Calculated properties

| crystal | space group | functional | directionally averaged hole effective mass (harmonic mean) [mₑ] |
|---|---|---|---|
| Al3P2As | P3m1 | MS2 | 0.355 |